First-principles data

Ca2AgKCl6 (#63) by r2SCAN+rVV10 => energy relative to competing phases 32 meV per atom
Rh4AcRbAs4 (#123) by r2SCAN+rVV10 => net magnetic moment μ 0.0 μ_B/atom
Pa2Ce (#191) by DFT-PBE => net magnetic moment μ 0.0 μ_B/atom
Ag11As (#12), (001) face by DFT-PBEsol => work function Φ 4.6 eV
zinc-doped GaAs with a dopant concentration of 10^17.4 cm⁻³, grown at 520 °C and anion share 0.5 by VASP (PBEsol) (remark: an upper limit) => common logarithm of the compensating charge per cubic centimetre 12
Cu5Pd (#216), (110) face by DFT-PBE => surface energy σ 1.2 J m⁻²
Tl in Cu at 430 °C and +1.5 GPa by DFT-PBEsol (remark: positive pressure is hydrostatic tension) => impurity–vacancy binding energy 0.396 eV, migration barrier for solute–vacancy exchange 0.290 eV
Sc2Sb (#129) by r2SCAN+rVV10, with faces that a learned potential relaxed and DFT didn't => E_f (5 nm NP, from slabs relaxed by MLIP, not DFT) -0.686 eV atom⁻¹
double perovskite MoNiBa2O6 by r2SCAN+U => density 6.64 g/cm3, energy relative to competing phases -23 meV per atom
WS2, doped with 10^20.4 cm⁻³ Nb, grown at 600 °C with anion share 0.3 and 10^−3.5 bar of hydrogen, annealed at 425 °C by VASP (PBEsol with hybrid band edges) (remark: hydrogen from H2 or its compound with the anion, whichever gives it the lower chemical potential; an upper limit) => common logarithm of the compensating charge per cubic centimetre 12
otavite (cadmium(II) carbonate) (#167) by DFT-r2SCAN => hydrogenic donor binding energy 165.32 meV, donor Bohr radius 5.0 Å, ε_static (point-charge screening) 9.7
PbI2 (plumbous iodide) (#225) by r2SCAN+rVV10 => density 6.31 g/cm3, energy relative to competing phases 113 meV per atom, atomisation energy per atom 2.62 eV atom⁻¹; vs experiment: PbI2 (2H, P-3m1): density = 6.16 g/cm³; PbI2 (P-3m1): cohesive energy = 1.97 eV per atom
Nb3S4 (P63/m) by DFT-PBE => net magnetic moment μ 0.0 μ_B/atom
CoThGe (#62) by DFT-r2SCAN => net magnetic moment μ 0.3 μ_B/atom
K3BN2 (#14) by DFT-r2SCAN => volume per atom 19 Å3/atom
PdMg2Sr (#63) by r2SCAN+rVV10 => net magnetic moment μ 0.0 μ_B/atom